First-principles data

1. SrY2F8 in P4/mmm, Cl substituting for F, 1 in 24: DFT (LDA) calculated widest band gap in the vicinity of the Fermi level 5.585 eV, calculated energy separation between the highest filled and lowest empty states 5.585 eV
2. Ta3HfC2As2 in No. 156, (11-20) surface plane, 8.3 Å thin film: hybrid DFT (HSE06) calculated band-gap energy 0.00 eV
3. Co2CdF6 in No. 162, (10-10) surface plane, 9.0 Å thin film: hybrid DFT (HSE06) largest on-site spin moment 2.732 μB
4. TlAlGa6La8 in No. 42: PET-OMAD-S (machine-learned potential) max. Γ phonon freq. (computed cell) 252.4 cm⁻¹, alloy formation enthalpy from the Pmm2 parent compounds La4Ga3Al and La4Ga3Tl -2.888 meV atom⁻¹
5. CuGa2Te4 in I-42m, (101) surface, 5.2 Å film: r2SCAN+D4+SOC work function 5.35 eV
6. NiInO3 in No. 161, (11-20) surface plane, 10.4 Å thin film: DFT (r2SCAN) work function 6.18 eV
7. YCo2Ge2 in I4/mmm, (100) surface, 7.8 Å film: r2SCAN+rVV10 work function 4.40 eV
8. LiCdInSe3 in Cm, (010) surface, 8.4 Å film: DFT (r2SCAN) EA 3.97 eV
9. In3Ca in No. 194: OFR2 mean density of states in a window of roughly ±0.4 eV centred on EF 0.510 states/eV per atom
10. VTi2Si2Ge in No. 65, (100) surface plane, 10.6 Å thin film: r2SCAN+SOC mean density of states in a window of roughly ±0.2 eV centred on EF 0.588 states/eV per atom
11. La2H5 in No. 141, (110) surface plane, 5.8 Å thin film: DFT (r2SCAN) work function 2.01 eV
12. Hf4SnC2Bi in No. 187, neutral O in an interstitial position (O_{i}), 32-atom supercell: DFT (PBEsol) mean density of states in a window of roughly ±0.4 eV centred on EF 0.363 states/eV per atom